Relaxed structures from a DFT study of In on Ir's site at the 1/2⟨110⟩ 60° dislocation in Ir (Fm-3m)

They can include metastable forms and reference structures, such as a clean host or a free molecule. Learned potentials proposed many of the starting structures, and made any amorphous part.

The defect in the dipole's cell (InIr629), relaxed in PBEsol with the first 429 atoms held:
630
Lattice="41.2196 0 -0.6772 1.2199 26.5685 0.7014 0 0 8.1259" pbc="T T T"
Ir 29.19 1.041 -0.292
Ir 24.336 1.26 -0.314
Ir 26.027 3.374 -0.24
Ir 27.737 5.492 -0.171
Ir 22.82 5.698 -0.175
Ir 24.94 7.872 -0.109
Ir 20.484 8.04 -0.073
Ir 26.536 10.019 -0.053
Ir 41.806 18.627 -0.056
Ir 16.011 7.983 0.024
Ir 21.998 10.23 -0.01
Ir 28.119 12.183 -0.007
Ir 23.564 12.403 0.025
Ir 29.71 14.351 0.036
Ir 17.475 10.246 0.074
Ir 19.005 12.484 0.07
Ir 25.146 14.57 0.064
Ir 15.953 14.682 0.139
Ir 20.551 14.695 0.09
Ir 31.289 16.51 0.081
Ir 26.728 16.74 0.107
Ir 22.118 16.889 0.12
Ir 37.31 18.581 0.092
Ir 32.864 18.65 0.14
Ir 12.946 10.178 0.213
Ir 14.444 12.432 0.158
Ir 11.351 14.57 0.23
Ir 28.342 18.902 0.157
Ir 23.715 19.074 0.159
Ir 35.217 20.875 0.216
Ir 30.177 21.048 0.21
Ir 25.382 21.24 0.206
Ir 11.497 7.925 0.259
Ir 9.859 12.287 0.304
Ir 40.238 20.882 0.269
Ir 36.831 23.016 0.337
Ir 31.897 23.159 0.285
Ir 27.056 23.379 0.269
Ir 28.732 25.497 0.338
Ir 23.893 25.694 0.313
Ir 8.376 9.992 0.387
Ir 6.76 14.384 0.36
Ir 3.665 16.476 0.445
Ir 33.594 25.281 0.363
Ir 41.779 23.073 0.463
Ir 7.292 1.122 0.678
Ir 8.803 3.365 0.669
Ir 10.305 5.602 0.677
Ir 12.145 1.304 0.775
Ir 17.028 1.386 0.948
Ir 13.699 3.519 0.879
Ir 21.9 1.357 1.022
Ir 18.641 3.585 1.041
Ir 26.766 1.15 1.052
Ir 28.447 3.265 1.122
Ir 23.597 3.489 1.104
Ir 15.245 5.711 1.092
Ir 25.317 5.599 1.183
Ir 20.22 5.746 1.175
Ir 27.206 7.746 1.238
Ir 18.258 8.008 1.315
Ir 22.705 7.995 1.259
Ir 24.265 10.141 1.319
Ir 3.972 20.985 1.343
Ir 19.733 10.259 1.379
Ir 25.842 12.299 1.363
Ir 21.284 12.469 1.398
Ir 27.432 14.466 1.405
Ir 22.851 14.649 1.43
Ir 39.549 18.618 1.397
Ir 5.482 23.209 1.39
Ir 6.988 25.452 1.382
Ir 13.752 7.978 1.495
Ir 15.216 10.219 1.49
Ir 16.726 12.467 1.462
Ir 13.652 14.636 1.533
Ir 18.251 14.704 1.465
Ir 29.015 16.632 1.451
Ir 24.428 16.827 1.468
Ir 15.171 16.891 1.512
Ir 19.802 16.921 1.481
Ir 35.088 18.574 1.476
Ir 30.62 18.785 1.506
Ir 12.038 19.034 1.535
Ir 26.037 19 1.513
Ir 16.707 19.131 1.51
Ir 21.382 19.122 1.511
Ir 8.789 21.141 1.481
Ir 13.537 21.285 1.504
Ir 18.272 21.353 1.531
Ir 10.291 23.387 1.456
Ir 15.081 23.522 1.514
Ir 11.82 25.629 1.454
Ir 12.154 12.372 1.579
Ir 9.054 14.484 1.645
Ir 10.546 16.768 1.584
Ir 7.398 18.868 1.626
Ir 32.638 20.94 1.566
Ir 37.769 20.859 1.583
Ir 27.77 21.151 1.564
Ir 23.007 21.306 1.554
Ir 29.471 23.274 1.63
Ir 24.653 23.467 1.613
Ir 19.867 23.557 1.579
Ir 16.652 25.742 1.564
Ir 21.483 25.749 1.647
Ir 9.222 7.81 1.74
Ir 10.664 10.097 1.656
Ir 7.565 12.187 1.735
Ir 5.95 16.577 1.71
Ir 39.316 23.04 1.737
Ir 34.341 23.053 1.656
Ir 31.159 25.386 1.703
Ir 26.309 25.604 1.682
Ir 2.84 18.652 1.851
Ir 9.719 1.218 2.072
Ir 11.224 3.461 2.081
Ir 14.583 1.353 2.225
Ir 19.468 1.397 2.347
Ir 16.165 3.555 2.34
Ir 12.782 5.647 2.277
Ir 29.19 1.041 2.416
Ir 24.336 1.26 2.395
Ir 21.138 3.581 2.435
Ir 1.477 20.935 2.418
Ir 26.027 3.374 2.469
Ir 27.737 5.492 2.538
Ir 17.706 5.741 2.507
Ir 22.82 5.698 2.534
Ir 24.94 7.872 2.6
Ir 20.484 8.04 2.636
Ir 16.011 7.983 2.732
Ir 26.536 10.019 2.656
Ir 21.998 10.23 2.698
Ir 28.119 12.183 2.702
Ir 23.564 12.403 2.733
Ir 29.71 14.351 2.745
Ir 41.806 18.627 2.653
Ir 3.046 23.114 2.665
Ir 17.475 10.246 2.783
Ir 19.005 12.484 2.778
Ir 25.146 14.57 2.772
Ir 15.953 14.682 2.848
Ir 20.551 14.695 2.799
Ir 31.289 16.51 2.79
Ir 26.728 16.74 2.816
Ir 17.486 16.921 2.847
Ir 22.118 16.889 2.828
Ir 37.31 18.581 2.8
Ir 32.864 18.65 2.849
Ir 6.395 21.055 2.807
Ir 11.166 21.22 2.848
Ir 7.888 23.301 2.78
Ir 12.688 23.464 2.837
Ir 9.407 25.544 2.772
Ir 12.946 10.178 2.922
Ir 14.444 12.432 2.867
Ir 11.351 14.57 2.938
Ir 12.857 16.839 2.896
Ir 28.342 18.902 2.866
Ir 9.711 18.96 2.923
Ir 14.371 19.093 2.871
Ir 19.045 19.142 2.863
Ir 23.715 19.074 2.867
Ir 35.217 20.875 2.925
Ir 30.177 21.048 2.919
Ir 25.382 21.24 2.915
Ir 15.905 21.333 2.87
Ir 20.639 21.343 2.898
Ir 17.475 23.554 2.904
Ir 14.233 25.7 2.857
Ir 11.497 7.925 2.968
Ir 9.859 12.287 3.013
Ir 8.244 16.68 2.993
Ir 40.238 20.882 2.977
Ir 36.831 23.016 3.045
Ir 31.897 23.159 2.993
Ir 27.056 23.379 2.977
Ir 22.258 23.529 2.953
Ir 28.732 25.497 3.046
Ir 23.893 25.694 3.022
Ir 19.07 25.762 2.969
Ir 8.376 9.992 3.096
Ir 6.76 14.384 3.069
Ir 5.106 18.754 3.079
Ir 33.594 25.281 3.072
Ir 3.665 16.476 3.154
Ir 41.779 23.073 3.171
Ir 7.292 1.122 3.386
Ir 8.803 3.365 3.377
Ir 10.305 5.602 3.386
Ir 12.145 1.304 3.484
Ir 13.699 3.519 3.587
Ir 17.028 1.386 3.657
Ir 21.9 1.357 3.731
Ir 18.641 3.585 3.749
Ir 26.766 1.15 3.761
Ir 28.447 3.265 3.831
Ir 23.597 3.489 3.813
Ir 15.245 5.711 3.801
Ir 25.317 5.599 3.892
Ir 20.22 5.746 3.883
Ir 27.206 7.746 3.947
Ir 18.258 8.008 4.023
Ir 22.705 7.995 3.968
Ir 24.265 10.141 4.028
Ir 19.733 10.259 4.088
Ir 25.842 12.299 4.071
Ir 21.284 12.469 4.106
Ir 27.432 14.466 4.114
Ir 22.851 14.649 4.139
Ir 39.549 18.618 4.106
Ir 3.972 20.985 4.051
Ir 5.482 23.209 4.098
Ir 6.988 25.452 4.091
Ir 13.752 7.978 4.203
Ir 15.216 10.219 4.199
Ir 16.726 12.467 4.17
Ir 13.652 14.636 4.241
Ir 18.251 14.704 4.174
Ir 29.015 16.632 4.16
Ir 24.428 16.827 4.177
Ir 15.171 16.891 4.221
Ir 19.802 16.921 4.19
Ir 35.088 18.574 4.184
Ir 30.62 18.785 4.215
Ir 12.038 19.034 4.244
Ir 26.037 19 4.222
Ir 16.707 19.132 4.218
Ir 21.382 19.122 4.219
Ir 8.789 21.141 4.19
Ir 13.537 21.285 4.213
Ir 18.272 21.353 4.239
Ir 10.291 23.387 4.164
Ir 15.081 23.522 4.222
Ir 11.82 25.629 4.163
Ir 12.154 12.372 4.288
Ir 10.546 16.768 4.292
Ir 7.398 18.868 4.335
Ir 32.638 20.94 4.275
Ir 37.769 20.859 4.292
Ir 27.77 21.151 4.273
Ir 23.007 21.306 4.263
Ir 29.471 23.274 4.339
Ir 24.653 23.467 4.322
Ir 19.867 23.557 4.287
Ir 16.652 25.742 4.273
Ir 9.222 7.81 4.449
Ir 10.664 10.097 4.365
Ir 7.565 12.187 4.444
Ir 9.054 14.484 4.353
Ir 5.95 16.577 4.419
Ir 39.316 23.04 4.446
Ir 34.341 23.053 4.365
Ir 31.159 25.386 4.411
Ir 26.309 25.604 4.39
Ir 21.483 25.749 4.355
Ir 2.84 18.652 4.56
Ir 9.719 1.218 4.78
Ir 11.224 3.461 4.79
Ir 14.583 1.353 4.933
Ir 16.165 3.555 5.048
Ir 12.782 5.647 4.985
Ir 29.19 1.041 5.125
Ir 24.336 1.26 5.103
Ir 19.468 1.397 5.056
Ir 21.138 3.581 5.144
Ir 1.477 20.935 5.127
Ir 26.027 3.374 5.178
Ir 27.737 5.492 5.246
Ir 17.706 5.741 5.216
Ir 22.82 5.698 5.243
Ir 24.94 7.872 5.308
Ir 20.484 8.04 5.344
Ir 16.011 7.983 5.441
Ir 26.536 10.019 5.365
Ir 21.998 10.23 5.407
Ir 28.119 12.183 5.411
Ir 23.564 12.403 5.442
Ir 41.806 18.627 5.361
Ir 3.046 23.114 5.374
Ir 17.475 10.246 5.492
Ir 19.005 12.484 5.487
Ir 29.71 14.351 5.454
Ir 25.146 14.57 5.481
Ir 20.551 14.695 5.508
Ir 31.289 16.51 5.499
Ir 26.728 16.74 5.525
Ir 22.118 16.889 5.537
Ir 37.31 18.581 5.509
Ir 6.395 21.055 5.516
Ir 7.888 23.301 5.489
Ir 12.688 23.464 5.546
Ir 9.407 25.544 5.481
Ir 12.946 10.178 5.63
Ir 14.444 12.432 5.576
Ir 11.351 14.57 5.647
Ir 15.953 14.682 5.556
Ir 12.857 16.839 5.605
Ir 17.486 16.921 5.556
Ir 32.864 18.65 5.557
Ir 28.342 18.902 5.574
Ir 9.711 18.96 5.631
Ir 14.371 19.093 5.58
Ir 19.045 19.142 5.572
Ir 23.715 19.074 5.576
Ir 35.217 20.875 5.634
Ir 30.177 21.048 5.628
Ir 11.166 21.22 5.557
Ir 25.382 21.24 5.623
Ir 15.905 21.333 5.579
Ir 20.639 21.343 5.607
Ir 17.475 23.554 5.613
Ir 14.233 25.7 5.565
Ir 11.497 7.925 5.676
Ir 9.859 12.287 5.722
Ir 8.244 16.68 5.702
Ir 40.238 20.882 5.686
Ir 31.897 23.159 5.702
Ir 27.056 23.379 5.686
Ir 22.258 23.529 5.662
Ir 23.893 25.694 5.73
Ir 19.07 25.762 5.678
Ir 8.376 9.992 5.804
Ir 6.76 14.384 5.778
Ir 5.106 18.754 5.788
Ir 36.831 23.016 5.754
Ir 33.594 25.281 5.78
Ir 28.732 25.497 5.755
Ir 3.665 16.476 5.862
Ir 41.779 23.073 5.88
Ir 7.292 1.122 6.095
Ir 8.803 3.365 6.086
Ir 10.305 5.602 6.094
Ir 12.145 1.304 6.192
Ir 13.699 3.519 6.296
Ir 17.028 1.386 6.366
Ir 21.9 1.357 6.439
Ir 26.766 1.15 6.47
Ir 28.447 3.265 6.539
Ir 23.597 3.489 6.521
Ir 18.641 3.585 6.458
Ir 15.245 5.711 6.509
Ir 25.317 5.599 6.6
Ir 20.22 5.746 6.592
Ir 27.206 7.746 6.655
Ir 18.258 8.008 6.732
Ir 22.705 7.995 6.677
Ir 24.265 10.141 6.737
Ir 19.733 10.259 6.796
Ir 25.842 12.299 6.78
Ir 21.284 12.469 6.815
Ir 27.432 14.466 6.823
Ir 22.851 14.649 6.848
Ir 39.549 18.618 6.814
Ir 3.972 20.985 6.76
Ir 5.482 23.209 6.807
Ir 6.988 25.452 6.799
Ir 13.752 7.978 6.912
Ir 15.216 10.219 6.908
Ir 16.726 12.467 6.879
Ir 18.251 14.704 6.882
Ir 29.015 16.632 6.869
Ir 24.428 16.827 6.886
Ir 15.171 16.891 6.929
Ir 19.802 16.921 6.899
Ir 35.088 18.574 6.893
Ir 30.62 18.785 6.923
Ir 26.037 19 6.931
Ir 16.707 19.132 6.927
Ir 21.382 19.122 6.928
Ir 8.789 21.141 6.899
Ir 13.537 21.285 6.922
Ir 18.272 21.353 6.948
Ir 10.291 23.387 6.873
Ir 15.081 23.522 6.931
Ir 11.82 25.629 6.871
Ir 12.154 12.372 6.997
Ir 13.652 14.636 6.95
Ir 10.546 16.768 7.001
Ir 7.398 18.868 7.043
Ir 12.038 19.034 6.952
Ir 32.638 20.94 6.983
Ir 37.769 20.859 7.001
Ir 27.77 21.151 6.981
Ir 23.007 21.306 6.971
Ir 29.471 23.274 7.048
Ir 24.653 23.467 7.03
Ir 19.867 23.557 6.996
Ir 16.652 25.742 6.982
Ir 10.664 10.097 7.074
Ir 9.054 14.484 7.062
Ir 5.95 16.577 7.128
Ir 34.341 23.053 7.074
Ir 31.159 25.386 7.12
Ir 26.309 25.604 7.099
Ir 21.483 25.749 7.064
Ir 9.222 7.81 7.158
Ir 7.565 12.187 7.153
Ir 39.316 23.04 7.155
Ir 2.84 18.652 7.269
Ir 9.719 1.218 7.489
Ir 11.224 3.461 7.498
Ir 14.583 1.353 7.642
Ir 12.782 5.647 7.694
Ir 19.468 1.397 7.765
Ir 16.165 3.555 7.757
Ir 1.477 20.935 7.836
Ir 21.138 3.581 7.852
Ir 17.706 5.741 7.925
Ir 3.046 23.114 8.083
Ir 6.395 21.055 8.225
Ir 7.888 23.301 8.198
Ir 9.407 25.544 8.19
Ir 12.857 16.839 8.313
Ir 17.486 16.921 8.265
Ir 9.711 18.96 8.34
Ir 14.371 19.093 8.289
Ir 19.045 19.142 8.28
Ir 11.166 21.22 8.266
Ir 15.905 21.333 8.287
Ir 20.639 21.343 8.316
Ir 12.688 23.464 8.254
Ir 17.475 23.554 8.321
Ir 14.233 25.7 8.274
Ir 8.244 16.68 8.411
Ir 22.258 23.529 8.371
Ir 19.07 25.762 8.387
Ir 5.106 18.754 8.497
Ir 34.021 0.875 -0.262
Ir 38.848 0.851 -0.193
Ir 35.624 3.038 -0.196
Ir 30.852 3.169 -0.223
Ir 32.507 5.322 -0.163
Ir 40.431 3.059 -0.131
Ir 37.209 5.207 -0.145
Ir 34.139 7.5 -0.118
In 38.819 7.459 -0.113
Ir 29.499 7.64 -0.119
Ir 35.74 9.69 -0.085
Ir 40.392 9.747 -0.111
Ir 31.112 9.811 -0.072
Ir 37.291 11.911 -0.063
Ir 38.824 14.135 -0.053
Ir 40.341 16.379 -0.073
Ir 32.691 11.985 -0.032
Ir 34.264 14.158 0.004
Ir 35.822 16.355 0.029
Ir 5.272 12.092 0.448
Ir 38.461 25.212 0.425
Ir 2.282 7.55 0.545
Ir 6.924 7.704 0.469
Ir 3.776 9.812 0.503
Ir 2.171 14.209 0.517
Ir 2.464 0.948 0.603
Ir 3.999 3.189 0.607
Ir 0.756 5.305 0.562
Ir 5.507 5.435 0.586
Ir 0.681 11.971 0.552
Ir 36.43 0.841 1.12
Ir 31.606 0.94 1.074
Ir 33.245 3.094 1.145
Ir 38.033 3.041 1.187
Ir 39.631 5.216 1.249
Ir 34.873 5.271 1.201
Ir 30.128 5.397 1.187
Ir 31.81 7.558 1.234
Ir 36.437 7.47 1.262
Ir 41.203 7.5 1.254
Ir 33.418 9.739 1.276
Ir 38.037 9.728 1.284
Ir 28.817 9.905 1.29
Ir 34.991 11.927 1.309
Ir 39.591 11.921 1.268
Ir 30.4 12.075 1.334
Ir 36.543 14.131 1.335
Ir 41.104 14.166 1.257
Ir 38.083 16.356 1.339
Ir 2.132 25.276 1.272
Ir 31.986 14.241 1.376
Ir 33.557 16.405 1.414
Ir 36.024 25.216 1.742
Ir 6.081 9.895 1.807
Ir 4.467 14.289 1.794
Ir 40.907 25.239 1.843
Ir 0.053 0.877 1.904
Ir 1.604 3.117 1.933
Ir 3.134 5.361 1.928
Ir 4.612 7.619 1.87
Ir 1.468 9.751 1.896
Ir 2.976 12.013 1.861
Ir 1.387 16.413 1.887
Ir 4.876 1.031 1.997
Ir 6.4 3.274 1.99
Ir 7.894 5.521 1.959
Ir 34.018 0.872 2.447
Ir 38.847 0.847 2.516
Ir 35.641 3.054 2.514
Ir 30.851 3.169 2.486
Ir 32.502 5.32 2.546
Ir 40.439 3.048 2.583
Ir 37.251 5.258 2.56
Ir 34.127 7.501 2.597
Ir 38.821 7.471 2.623
Ir 29.499 7.642 2.591
Ir 35.73 9.696 2.628
Ir 40.365 9.697 2.592
Ir 31.11 9.811 2.636
Ir 40.341 16.38 2.635
Ir 37.286 11.921 2.654
Ir 32.691 11.985 2.676
Ir 38.825 14.139 2.656
Ir 34.264 14.161 2.712
Ir 35.822 16.355 2.739
Ir 4.559 25.355 2.693
Ir 38.461 25.211 3.134
Ir 6.925 7.704 3.178
Ir 3.779 9.815 3.211
Ir 5.272 12.092 3.157
Ir 2.173 14.213 3.226
Ir 2.466 0.946 3.311
Ir 3.998 3.189 3.314
Ir 0.765 5.298 3.274
Ir 5.511 5.436 3.294
Ir 2.293 7.549 3.257
Ir 0.672 11.955 3.261
Ir 36.431 0.845 3.827
Ir 31.607 0.942 3.783
Ir 38.033 3.045 3.894
Ir 33.25 3.096 3.852
Ir 34.877 5.273 3.908
Ir 39.617 5.258 3.936
Ir 30.125 5.398 3.895
Ir 36.479 7.47 3.948
Ir 41.164 7.495 3.943
Ir 31.822 7.558 3.944
Ir 33.414 9.744 3.986
Ir 38.048 9.687 3.97
Ir 28.817 9.906 3.999
Ir 34.985 11.929 4.019
Ir 39.591 11.916 3.975
Ir 30.4 12.075 4.043
Ir 36.546 14.118 4.043
Ir 41.105 14.161 3.964
Ir 38.082 16.358 4.048
Ir 2.134 25.274 3.982
Ir 31.985 14.24 4.084
Ir 33.556 16.405 4.123
Ir 6.083 9.894 4.515
Ir 4.467 14.288 4.503
Ir 36.026 25.217 4.451
Ir 0.046 0.889 4.612
Ir 1.611 3.115 4.642
Ir 3.139 5.357 4.637
Ir 4.599 7.618 4.581
Ir 1.463 9.749 4.603
Ir 2.973 12.012 4.568
Ir 1.386 16.412 4.596
Ir 40.91 25.237 4.552
Ir 4.877 1.031 4.705
Ir 6.401 3.273 4.699
Ir 7.893 5.521 4.668
Ir 38.846 0.848 5.225
Ir 34.018 0.872 5.154
Ir 35.641 3.054 5.223
Ir 30.852 3.169 5.194
Ir 40.438 3.049 5.28
Ir 32.502 5.32 5.254
Ir 37.25 5.258 5.281
Ir 34.128 7.5 5.296
Ir 38.823 7.466 5.274
Ir 29.499 7.64 5.297
Ir 35.731 9.696 5.33
Ir 40.364 9.697 5.313
Ir 31.11 9.811 5.346
Ir 40.341 16.38 5.343
Ir 37.287 11.922 5.351
Ir 32.691 11.984 5.386
Ir 38.825 14.14 5.364
Ir 34.264 14.161 5.422
Ir 35.822 16.355 5.444
Ir 4.56 25.355 5.402
Ir 38.462 25.211 5.842
Ir 6.925 7.704 5.884
Ir 3.779 9.815 5.92
Ir 5.271 12.092 5.865
Ir 2.173 14.213 5.933
Ir 2.466 0.946 6.022
Ir 3.998 3.189 6.025
Ir 0.766 5.298 5.977
Ir 5.511 5.435 6.004
Ir 2.293 7.55 5.955
Ir 0.672 11.955 5.971
Ir 36.429 0.841 6.534
Ir 31.606 0.941 6.492
Ir 38.032 3.041 6.602
Ir 33.244 3.094 6.558
Ir 39.63 5.215 6.622
Ir 34.873 5.27 6.616
Ir 30.128 5.397 6.604
Ir 36.439 7.466 6.635
Ir 41.204 7.499 6.63
Ir 31.81 7.558 6.654
Ir 33.419 9.739 6.695
Ir 38.04 9.726 6.661
Ir 28.817 9.905 6.707
Ir 34.991 11.927 6.727
Ir 39.591 11.922 6.682
Ir 41.104 14.167 6.671
Ir 2.132 25.274 6.688
Ir 30.4 12.074 6.752
Ir 36.543 14.132 6.754
Ir 31.986 14.24 6.793
Ir 33.557 16.405 6.832
Ir 38.083 16.356 6.756
Ir 6.081 9.895 7.224
Ir 4.467 14.289 7.212
Ir 36.024 25.216 7.16
Ir 0.053 0.878 7.323
Ir 3.134 5.362 7.345
Ir 4.612 7.619 7.289
Ir 1.467 9.751 7.311
Ir 2.976 12.014 7.276
Ir 1.387 16.412 7.304
Ir 40.907 25.239 7.261
Ir 4.876 1.031 7.414
Ir 1.604 3.117 7.351
Ir 6.4 3.274 7.407
Ir 7.894 5.521 7.376
Ir 4.56 25.355 8.111
